DFT results

CsCuHfS3 [Cmcm]
functional: an optimally tuned hybrid (PBE-based, with a spin-orbit correction)
calculated band gap indirectness (E_dir − E_g) from the optimally tuned hybrid: 0.00 eV

Be(NO3)F [I2_12_12_1]
functional: an optimally tuned hybrid (PBE-based)
calculated band gap indirectness (E_dir − E_g) from the optimally tuned hybrid: 0.35 eV
SR exact-exchange weight from optimal tuning: 48.0 %
spread of the Wannier function used for tuning: 2.12 Å²

calcium fluoride [P4/mmm]
functional: an optimally tuned hybrid (PBE-based)
calculated band gap indirectness (E_dir − E_g) from the optimally tuned hybrid: 0.59 eV
SR exact-exchange weight from optimal tuning: 44.7 %
spread of the Wannier function used for tuning: 0.58 Å²

W9Se13S17 [P1]
functional: an optimally tuned hybrid (PBE-based, with a spin-orbit correction)
calculated band gap indirectness (E_dir − E_g) from the optimally tuned hybrid: 0.01 eV

rubidium metaphosphate [R3m]
functional: an optimally tuned hybrid (PBE-based, with a spin-orbit correction)
calculated band gap indirectness (E_dir − E_g) from the optimally tuned hybrid: 0.22 eV

cesium antimony iodide [P-3m1]
functional: an optimally tuned hybrid (PBE-based, with a spin-orbit correction)
calculated band gap indirectness (E_dir − E_g) from the optimally tuned hybrid: 0.02 eV

thallium lead iodide [Cmcm]
functional: an optimally tuned hybrid (PBE-based, with a spin-orbit correction)
calculated band gap indirectness (E_dir − E_g) from the optimally tuned hybrid: 0.00 eV

NaInSe2 [R-3m]
functional: an optimally tuned hybrid (PBE-based, with a spin-orbit correction)
calculated band gap indirectness (E_dir − E_g) from the optimally tuned hybrid: 0.28 eV

yttrium orthoaluminate [Pnma]
functional: an optimally tuned hybrid (PBE-based, with a spin-orbit correction)
calculated band gap indirectness (E_dir − E_g) from the optimally tuned hybrid: 0.00 eV

LiBC2O6 [C2]
functional: an optimally tuned hybrid (PBE-based)
calculated band gap indirectness (E_dir − E_g) from the optimally tuned hybrid: 0.34 eV
SR exact-exchange weight from optimal tuning: 38.0 %
spread of the Wannier function used for tuning: 1.22 Å²

wadeite-type K2TiSi3O9
functional: an optimally tuned hybrid (PBE-based)
calculated band gap indirectness (E_dir − E_g) from the optimally tuned hybrid: 0.00 eV
SR exact-exchange weight from optimal tuning: 32.1 %
spread of the Wannier function used for tuning: 0.96 Å²

RbPbCl3 [Cmcm]
functional: an optimally tuned hybrid (PBE-based, with a spin-orbit correction)
calculated band gap indirectness (E_dir − E_g) from the optimally tuned hybrid: 0.13 eV

Sb2Si3S6 [P-1]
functional: an optimally tuned hybrid (PBE-based, with a spin-orbit correction)
calculated band gap indirectness (E_dir − E_g) from the optimally tuned hybrid: 0.38 eV